{"formula": "La₂Mn₃Ir₃Ge₄", "sg": "P2/m, #10", "case": "(001) biaxial strain, ε∥ = +1.5%, ε⊥ = 0", "xc": "DFT-PBEsol", "remark": "doubtful", "strain energy [meV atom⁻¹]": 7.737}